With r2SCAN+rVV10, we obtain for P63/mmc Ti3AlC2(0001) on C2/m GaTe(20-1) (remark: this method failed a lab check: work of separation) a work of separation of 2.19 J/m². With r2SCAN+rVV10, we obtain for a hexagonal Tl(0001)/rhombohedral B₆O(0001) junction (remark: this method failed a lab check: work of separation) a work of separation of 1.84 J/m². Calculations on the junction between Zn₀.₇₅Cd₀.₂₅Se₀.₄₃₇₅Te₀.₅₆₂₅ and InP on InP(110) with HSE06 + spin-orbit coupling (remark: this method failed a lab check: barrier for electrons) yield an electron barrier from the first layer into the second of -0.474 eV. Calculations on a tetragonal CaO₂(001)/orthorhombic Cs₂S(100) junction with r2SCAN+rVV10 yield a work of separation of 0.36 J/m², a shortest distance across of 2.80 Å and an interface dipole of 1.93 eV. With r²SCAN, we obtain for the interface between crystalline IrNb and a-ZrO₂, interfacial oxygen 2 nm⁻² (remark: a learned potential made the glass) a work function of the parted electrode of 4.503 eV and a unrelaxed work of separation of 3.787 J/m². With HSE06 + spin-orbit coupling, we obtain for the junction between AlGaAs (Al content 18.75%) and GaAs on GaAs(110) an electron barrier from the first layer into the second of -0.125 eV, a hole barrier from the first layer into the second of -0.105 eV, a theoretical first layer's gap of 1.534 eV and a theoretical second layer's gap of 1.304 eV. Calculations on the monoclinic ZnV₂O₆(001)/trigonal SiO₂(011̄1) interface with r2SCAN+rVV10 with HSE06 band edges yield a valence offset (film less substrate) of 1.09 eV and a conduction offset (film less substrate) of -3.19 eV. With r2SCAN+rVV10, we obtain for a tetragonal HfSiO₄(101)/cubic GaP(110) junction a work of separation of 0.59 J/m², a shortest distance across of 2.00 Å and an interface dipole of -0.29 eV.